Simulation summary

B migration (inward) at PtSi(011) (Si termination), b<a<c axes, B at 1.3 atoms per nm², from the minimum-energy site in the 0–2.37 Å depth range to the minimum-energy site in the 2.37–4.73 Å depth range | BEEF-vdW + harmonic transition-state theory on rescaled rev-vdW-DF2 geometries and vibrations (remark: not checked against measurements; a host atom moved far off its site) | rate constant at 200 °C expressed as log₁₀(k/s⁻¹) -1.3 | rate constant at 300 °C expressed as log₁₀(k/s⁻¹) 1.2 | rate constant at 400 °C expressed as log₁₀(k/s⁻¹) 3.0
polar orthorhombic (Pca21) Hf0.25Zr0.75O2 with Sr on 3.12% of the cation sites and compensating vacancies on 1.56% of the O sites, stress-free, one quasi-random Zr24Hf7SrO63 cell, uniform polarization reversal with oxygen crossing the cation planes, through Pbcm | r²SCAN+rVV10 (remark: not checked against measurements) | polarization reversal barrier 135.2 meV per formula unit | total energy change on polarization reversal with the dopant configuration frozen 0.3 meV per formula unit | half of the polarisation reversal 2P_s along the c-axis 64.8 μC cm⁻²
XeF2 adsorbed on bare hexagonal La2O3(0001), coverage 0.83 per nm², intact | HSE06-D3//r²SCAN+rVV10 (remark: not checked against measurements; at best metastable, as a reacted form is lower in r2SCAN+rVV10) | adsorption energy E_ads (negative = exothermic) -0.59 eV
ordered AlSb₀.₁₂₅As₀.₈₇₅ (No. 216), Ruᵢ, chemically ordered alloy | DD-RSH-CAM (remark: a lower state may be missing; this method missed its lab check) | minimum stable charge state 0.00 e
amorphous In-Ga-Zn oxide (In:Ga:Zn = 2:3:1), In atom (bonded to 6 O at 2.08 to 2.41 Å) (the lower in coupling of 2 such), defect-free, quenched sample 5 | r²SCAN with semicore states (remark: such values missed their lab check, which had only other elements; a learned potential made the glass) | ¹¹⁵In nuclear quadrupole coupling constant (C_Q) -260 MHz
Si(OH)₂F-NHSiH₃ + N(CH₃)₄⁺/OH⁻ reaction in water (Si–N cleavage, silicon nitride cluster model), associative mechanism, 3 additional explicit waters, preformed etchant complex at 1 mol/L | ωB97M-V/C-PCM//B3LYP-D4 (remark: this method missed its lab check) | free energy of the pre-reaction complex with respect to the isolated reactants at 25 °C -37.2 kJ mol⁻¹ | free energy of activation from the separated reactants to the first transition state at 25 °C (Si–O bond formation with 2 hydrogen transfers) 9.3 kJ mol⁻¹ | Gibbs free energy at 25 °C of adduct intermediate Int1 referenced to the infinitely separated reactants -33.9 kJ mol⁻¹ | G(TS2) − G(separated reactants) for H transfer at 25 °C 2.6 kJ mol⁻¹ | second-intermediate free energy referenced to the free reactants (adduct, 25 °C) -4.5 kJ mol⁻¹ | Gibbs energy of the third reaction intermediate (adduct) minus the summed Gibbs energies of the individual reactants at 25 °C -4.5 kJ mol⁻¹
amorphous In-Ga-O with In:Ga = 1:2, O atom (bonded to 3 Ga at 1.89 to 1.93 Å), melt-quench model no. 4, without defects | r²SCAN with semicore states (remark: such values missed their lab check; a learned potential made the glass) | oxygen-17 quadrupolar coupling C_Q 6.19 MHz
a Si dangling bond (backed by three C) with As in place of the Si near the interface of SiO2 on the polar faces of 4H-SiC, 0.8 Å into the 4H-SiC from interface 1, the Si face, (0001), of 4H-SiC against SiO2 | HSE06 (remark: one site in one model; shallow levels aren't counted) | trap charge state in equilibrium with E_F at E_v of 4H-SiC 1 e | lowest-formation-energy charge state at the 4H-SiC conduction band minimum 0.00 e
gas-phase dissociative electron attachment e⁻ + Se(OiPr)2 → Se(OiPr) + OiPr⁻ | ωB97M-V//ωB97X-D3(BJ) (remark: not checked against measurements) | thermodynamic threshold (T = 0 K) 0.72 eV
amorphous InGaZnO4 of low density (5.53 g/cm³), Ga atom (bonded to 4 O; 3.36 Å from the defect) at an O vacancy (charge 0; the missing O was bonded to 2 In and 2 Ga; nearest metals Ga at 1.8 Å, In at 1.9 Å, Ga at 2.4 Å, In at 2.6 Å and Ga at 3.4 Å) | r2SCAN (remark: not checked against measurements; a learned potential made the glass; with the core hole its sign may differ) | initial-state chemical shift of the Ga 1s binding energy from its mean in the defect-free film -0.15 eV | initial-state chemical shift of the Ga 1s XPS binding energy from the same atom's defect-free value -0.04 eV
the reaction CH3CH2OH* → CH3CHOH* + H* on Ru(0001) precovered with 1.3 dmpd per nm², 1.59 nm² cell, dmpd: 2,4-dimethylpentadienyl | r²SCAN+rVV10//rev-vdW-DF2 (remark: the same calculation in rev-vdW-DF2 missed its lab check on clean surfaces' barriers; any barrier to entering the layer is left out) | apparent activation barrier, referenced to the gas-phase reactant -0.17 eV
Ir(111) with a (2×2) O adlayer at quarter-monolayer coverage in fcc hollows, band of the C-C stretch of CH bonded to two C and Ru (mixed with the bend of CH bonded to two C and Ru; C-C stretch of CH2 bonded to two C; the 3rd highest in wavenumber of 4 such; one mode per cell) at the reacting site after the step Ru(EtCp)2 → C14H17Ru* + H* (Ru(EtCp)2 dissociates at a C-H bond of an ethyl's CH3), simulation cell of 1.0 nm² | r²SCAN+rVV10 (remark: not checked against measurements; the product may have lower forms) | IR band intensity per simulation cell (electric field along the surface normal) 0.1 km/mol